Calculated properties

HMnOF in No. 36 by GW (G0W0 from r2SCAN) => theoretical band gap 4.5 eV
Cd2HgZn2Se5 in R3m by hybrid DFT (HSE06) => theoretical direct band gap 1.089 eV